Simulation summary

DFT (PBEsol) predicts that GeBiSbSe$_{4}$ in I$\bar{4}$m2, #119 (under 4 GPa pressure) has a volume of 24.5 Å³/atom. PBE+U gives Zn$_{7}$NiCo$_{2}$O$_{10}$ in P3m1, #156 a net moment of 0.10 μB/atom. DFT (PBEsol) predicts that Ni2GeSi in P21 (-2% biaxial strain in the (001) plane) has a density of states within about 0.2 eV of the Fermi level of 0.373 states/eV per atom, an energy relative to the unstrained cell of 4.288 meV/atom and a mean in-plane stress, positive in tension of -2.752 GPa. PBE+D3(BJ) gives cadmium(II) chloride in R$\bar{3}$m, #166 (ε$_{biax}$ = -1% in the (0001) plane) (remark: without LO-TO splitting) a top optical phonon of 225 cm-1. mBJ gives magnesium selenate in Cmcm, #63 (at the lattice parameters of MgSO$_{4}$) a hole mass (harmonic mean over directions) of 2.012 m_e. DFT (PBE) predicts that a sheet of AuCuO4Br2 has a mean electron mass of 1.37 m_e. SevenNet-0 (machine-learned potential) gives Hf2N2Te in P-3m1 a bulk modulus of 146 GPa. DFT (PBEsol) predicts that a 2D sheet of indium(II) sulfide (uniaxial strain ε$_{xx}$ = +1.2%, x ∥ shortest lattice vector) (remark: doubtful) has a hole mass (harmonic mean over directions) of 3.981 m_e. SevenNet-0 (machine-learned potential) predicts that CaPb3 in Pm-3m has a lowest optical phonon at the zone centre (negative if imaginary) of 35.85 cm⁻¹. DFT (r2SCAN) predicts that ordered Ta$_{0.25}$Nb$_{0.75}$C in Imm2, #44 has a density of 9.096 g/cm³, a mean distance to the nearest neighbour of 2.265 Å, a lattice constant a of 3.055 Å, a lattice constant b of 11.46 Å, a lattice constant c of 5.297 Å and a mean distance from the C site to its 6 nearest neighbours of 2.273 Å. DFT (PBEsol) gives Sc3InN4 in R-3m a volume of 11.5 Å³/atom. DFT (LDA) gives Sc$_{2}$Ge$_{2}$Te$_{5}$ in P$\bar{3}$m1, #164 ((10$\bar{1}$0)-plane biaxial strain: +1.6%, cell clamped out of plane) a calculated band gap of 0.55 eV. DFT (LDA) predicts that MoTaS$_{2}$Te$_{2}$ in P3m1, #156 has a volume of 21.0 Å³/atom. DFT (PBE) predicts that Na$_{3}$Cl$_{2}$I in P$\bar{3}$m1, #164 (ε$_{biax}$ = +2.4% in the (0001) plane) has a volume of 27.4 Å³/atom. PET-OMat-S (machine-learned potential) predicts that ZrTa3Si4 in Pmm2 has a volume of 16.7 Å³/atom. PBE0 gives AlBiSc$_{2}$O$_{6}$ in R3, #146 (uniaxial strain ε = +2% along [0001]) a calculated smallest direct gap of 4.495 eV.